compound & case & method & remark & result \\
\hline
β-Si3N4(0001) slab capped with 6.0 NH2/nm² and 6.0 NH/nm² & etch step (*N)2(*NH)Si(OCH3) + HF(g) + H2O(g) → (*N)2(*NH)SiF + CH3OH(g) + H2O(g) (HF replacing OCH3, with H2O as the proton's relay), cell area 1.50 nm² & HSE06-D3(BJ)//r²SCAN+rVV10 & not checked against measurements & E_coads (both molecules before reaction, negative when bound) -1.24 eV; reaction energy from separated reactants to separated products -0.42 eV; energy change on forming the adsorbed products from the separated reactants -1.30 eV; E_des (both gaseous products together) 0.88 eV \\
OH-terminated α-cristobalite SiO2(101), 4.9 single SiOH/nm² & reaction O-MoOCl3* + H2O + H2O → O-MoOCl2(OH)* + HCl + H2O (co-reactant's ligand exchange; following O-H* + MoOCl4 → O-MoOCl3* + HCl; the grafted Mo is bonded to one O of the surface), 1.63 nm² supercell & ωB97M-V//r²SCAN+rVV10 & not checked against measurements & pre-reaction co-adsorption energy of both molecules, negative for binding -1.31 eV; reaction energy from separated reactants to separated products 0.26 eV; energy of the separated products relative to the separated reactants, at the best site found -0.15 eV \\
hydroxylated m-HfO2(-111) with 2.3 terminal and 2.3 bridging OH/nm² & etch step *Hf + *OH + HF(g) + NH3(g) → *Hf-F + H2O(g) + NH3(g) (HF turning OH into H2O, with NH3 as the proton's relay), 1.31 nm² supercell & HSE06-D3(BJ)//r²SCAN+rVV10 & not checked against measurements & E_coads of both molecules before reaction (negative if bound) -1.99 eV; reaction energy from the separated reactants to the separated products -0.52 eV; energy of the adsorbed product state with respect to the separated reactants -2.39 eV; combined desorption energy of the two gas-phase products 1.87 eV \\
H-terminated Ge(100)-(2×1) (one H per dimer atom) & etch step (*Ge)2(*GeH)GeH + H2O(g) + H2O(g) → (*Ge)2(*GeH)Ge(OH) + H2(g) + H2O(g) (H2O replacing H, with a second H2O as the proton's relay), cell area 1.28 nm² & rev-vdW-DF2//r²SCAN+rVV10 & not checked against measurements & E_coads (both molecules before reaction, negative when bound) -0.59 eV; reaction energy from separated reactants to separated products -0.04 eV; energy change on forming the adsorbed products from the separated reactants -0.59 eV; E_des (both gaseous products together) 0.55 eV \\
Si(110), with one H on each top Si atom & etch step (*Si)SiF3 + HF(g) + HF(g) → *SiH + HF(g) + SiF4(g) (HF breaking the last Si-Si back bond, with a second HF as the proton's relay; once the site has reacted with 2 HF), 1.25 nm² cell & HSE06-D3(BJ)//r²SCAN+rVV10 with a CCSD(T) cluster correction & not checked against measurements & E_coads (both molecules before reaction, negative when bound) -0.53 eV \\
fluorinated α-Al2O3(0001), with 15.3 bridging F per nm² & etch step *AlF3 + *O + HF(g) + HF(g) → *AlF3-F + *O-H + HF(g) (HF splitting its H-F bond over AlF3 and O, with a second HF as the proton's relay), 1.37 nm² supercell & rev-vdW-DF2//r²SCAN+rVV10 & not checked against measurements & E_coads of both molecules before reaction (negative if bound) -0.47 eV \\
AlN(10-10), with one NH2 on each top Al and one H on each top N & reaction N-AlMe(OiPr)* + NH3 + NH3 → N-Al(NH2)(OiPr)* + CH4 + NH3 (co-reactant's ligand exchange; following N-H* + AlMe2(OiPr) → N-AlMe(OiPr)* + CH4; the grafted Al is bonded to one N and one NH2 of the surface), 0.93 nm² cell & r²SCAN+rVV10 & not checked against measurements & pre-reaction co-adsorption energy of both molecules, negative for binding -0.91 eV; reaction energy from separated reactants to separated products -0.24 eV; energy of the separated products relative to the separated reactants, at the best site found -1.11 eV; pre-desorption reaction energy, from separated reactants to adsorbed products -0.94 eV; E_des (both gaseous products together) 0.71 eV \\
slab of Si0.5Ge0.5(100) with OH and H bonded to the Si and Ge atoms of each dimer, respectively, on alternating sides of the row & etch step (*Ge)(*GeH)(*Si)Si(OH) + HF(g) + HF(g) → (*GeH)(*Si)SiF(OH) + *GeH + HF(g) (HF breaking the Si-Ge back bond, with a second HF as the proton's relay), central Si, starting bonds to O/Si/Ge/Ge = 1.66/2.36/2.39/2.47 Å, dissociation of the 2.39 Å bond, 1.22 nm² per cell & HSE06-D3(BJ)//r²SCAN+rVV10 with a ωB97M-V cluster correction & not checked against measurements; one random arrangement of the alloy & E_coads (both molecules before reaction, negative when bound) -1.32 eV; reaction energy from separated reactants to separated products -0.63 eV; energy change on forming the adsorbed products from the separated reactants -1.12 eV; desorption energy E_des of the volatile product 0.49 eV \\